Simulation summary

formula; space group; case; functional; remark; result
dissociation of adsorbed SiN(CH3)2 into adsorbed N(CH3)2 and an adsorbed Si atom on Si-terminated CoSi2(111); -; -; harmonic transition-state theory on RPBE//rev-vdW-DF2; the saddle has no imaginary mode on a rigid slab; "200 °C forward rate constant, log10(k/s⁻¹) 4.9; 300 °C forward rate constant, log10(k/s⁻¹) 6.2; 400 °C forward rate constant, log10(k/s⁻¹) 7.2; log10 of the reverse rate constant in s⁻¹ at 300 °C, per site at unit coverages 11.2"
fluorinated α-Al2O3(0001), with 10.2 F per nm²; -; reaction Al* + 3 F* + SiBr4(g) → Al vacancy + AlF2Br(g) + SiFBr3(g) at a top Al atom (originally bonded to 3 F and 3 O), in a rebuilt form of the surface, 1.37 nm² cell; rev-vdW-DF2//r2SCAN+rVV10; "r2SCAN+rVV10 missed its lab check on which materials etch; the starting site has a lower form; the surface has many rebuilt forms, and lower ones may exist"; ΔE_rxn per atom removed (overall reaction) 3.79 eV
amorphous InGaZnO4 (cooled at 3 K/ps); -; "O atom (neighbours Ga at 1.94 Å (which has 5 O), Ga at 1.99 Å (5 O), In at 2.24 Å (5 O), In at 2.30 Å (6 O); 1.74 Å from the defect) at an O vacancy (charge +2; the missing O was bonded to 3 Ga; nearest metals Ga at 1.7 Å, Ga at 2.1 Å, Ga at 2.7 Å, Ga at 2.7 Å and In at 3.3 Å), 1 eV broadening, energy scale calibrated to ZnO's measured peak"; r2SCAN with half a core hole; "such values missed their lab check; a learned potential made the glass; includes a lasting rearrangement of the glass"; "leading-edge position of the O K-edge XAS at σ_abs = 0.25 Mb 532.10 eV; center of gravity of the O K-edge absorption from 528 to 548 eV 539.09 eV; 1st peak energy in O K-XANES (of 2 peaks) 534.0 eV; energy position of oxygen K-edge XANES peak 2 of 2 540.9 eV"
second intermediate for Si-N bond breaking in Si3N4 wet etching by aqueous HF (cluster model Si(NH2)3-N(SiH3)2); -; "3 further explicit waters, etchant at 1 mol/L, associative path; at this point: adduct"; B3LYP-D4/C-PCM; -; "Si-N bond distance (bond to the leaving group) 1.750 Å; Si–F bond distance (new bond) 1.651 Å; ∠(new ligand–central atom–leaving group) 110 deg"
In-Zn-O in the amorphous phase (In:Zn at. ratio 1:3); -; "O atom (bonded to 1 In and 3 Zn; 2.90 Å from the defect) at interstitial H (charge -1; as H on metal; nearest metals Zn at 1.6 Å, Zn at 1.9 Å, In at 2.7 Å, Zn at 2.9 Å and Zn at 2.9 Å)"; r2SCAN meta-GGA; "such values missed their lab check; a learned potential made the glass; usually not the lowest form at this charge; includes a lasting rearrangement of the glass"; "¹⁷O quadrupole coupling constant (C_Q) 2.56 MHz; ηQ 0.40"
W2As3; C2/m; relaxed using the r2SCAN functional, b the shortest axis and a the longest; PBEsol + Boltzmann transport with a constant mean free path; "the same calculation in r2SCAN missed its lab check; a component's sign depends on the scattering that is assumed"; ordinary Hall effect (OHE) coefficient averaged over orientations at 295 K (weak field, negative for electrons) -2.72 ×10⁻¹⁰ m³/C
amorphous SiO2 on monolayer MoS2; -; mean line of the regular Mo atoms inside the monolayer MoS2 in a stack; PBEsol ΔSCF on HSE06+D3(BJ) geometries; one small model of the interface; core-level Mo 3d5/2 binding energy (from the valence band maximum of monolayer MoS2, calibrated to one measured line) 228.54 eV
inward diffusion of N at the Ru(0001) surface; -; the most weakly bound atom of an adsorbed layer of 10.5 N atoms/nm² (6 per cell), with the others left on the surface, from its most stable site on the surface to that up to 2.15 Å deep; r2SCAN+rVV10 + harmonic transition-state theory on rescaled rev-vdW-DF2 geometries and vibrations; "not checked against measurements; metastable, as a structure with two adatoms bonded lies lower"; "log₁₀ k (T = 200 °C, k in s⁻¹) -6.9; log₁₀ k (T = 300 °C, k in s⁻¹) -3.5; log₁₀ k (T = 400 °C, k in s⁻¹) -1.0"
orthorhombic (Pca2_1) ZrO2(001) ferroelectric capacitor with Ru(0001) electrodes at zero bias; -; 8 cation layers, hexagonal close-packed Ru strained into lattice match with the film, sharp-interface monodomain model, P relative to Fm-3m fluorite; r2SCAN+rVV10; not checked against measurements; bulk ⟨Δz⟩ (mean out-of-plane polar cation–anion offset) 0.29 Å
the gas-phase reaction NiMe2(cod) → NiMe(cod) + Me; -; cod: 1,5-cyclooctadiene; a collision-limit estimate on ωB97M(2)//PBE0-D3(BJ); "not checked against measurements; far from the other functionals"; "upper-bound log10 k(p→∞) at 200 °C, with k in s⁻¹ -9.5; upper-bound log10 k(p→∞) at 300 °C, with k in s⁻¹ -4.5; upper-bound log10 k(p→∞) at 400 °C, with k in s⁻¹ -1.0"
surface step NH3* + I* ⟶ NH2* + HI* on NiSi2(111) terminated by Si; -; -; harmonic transition-state theory on rev-vdW-DF2; "this method missed its lab check on barriers; a lower minimum lies just before the saddle"; "log10 of the forward reaction rate per site in s⁻¹ at unit coverages and 200 °C 3.8; log10 of the forward reaction rate per site in s⁻¹ at unit coverages and 300 °C 5.7; log10 of the forward reaction rate per site in s⁻¹ at unit coverages and 400 °C 7.0"
surface reaction AlBr2I_ads → AlBrI_ads + Br_ads on Al3Sc(111), Al/Sc termination; -; -; optB88-vdW//rev-vdW-DF2; the same calculation in rev-vdW-DF2 missed its lab check; "transition-state energy relative to the adsorbed reactant 0.21 eV; saddle-point energy with respect to the gaseous reactant -2.08 eV"
organosilica glass (SiCOH) with equimolar CH3 and Si (model composition Si22C22O33H66); -; reaction Si-O + HF → Si-F + H-O of one molecule with one Si-O bond, scission of a representative 1.63 Å bond, with 3 O and 1 C around the attacked silicon and 2 Si subtending 148° at the leaving oxygen; PBE0-D3(BJ) on r2SCAN+rVV10 geometries; "barely checked against measurements; the glass is a bond-switching model; probably about 0.2 eV too low, to judge by coupled cluster on molecules; a higher saddle may lie on the way"; "relative TS energy ΔETS (w.r.t. the gas-phase reactant and guest-free glass) 0.99 eV; barrier height from the molecule's lowest-energy configuration adjacent to the bond 1.30 eV"
Ta4N5; I4/m; crystal structure from r2SCAN; HSE06 hybrid DFT; -; ⟨vF⟩ 10.5 ×10⁵ m/s
MoSi2; I4/mmm; free-standing 2.96 nm thick (101) film, 30 atomic layers, both faces Si-terminated and cut 0.99 Å above the next Mo layer; r2SCAN meta-GGA; not checked against measurements; "excess energy with respect to bulk at 0 K 0.131 eV atom⁻¹; excess energy per unit nominal surface area at 0 K 2.33 J m-2"
Si(111) capped by a monolayer of Cl, one on each topmost Si; -; etch step H(g) → H (on its neighbour Si), with none of the surface's bonds parted (the first reaction of H• near the Si-Si back bond of (*Si)3SiCl), simulation cell with a 1.15 nm² cross-section parallel to the surface; RPBE//r2SCAN+rVV10; not checked against measurements; "E_ads before reaction (negative = bound) 0.07 eV; reaction energy from the separated reactants to the product -0.20 eV"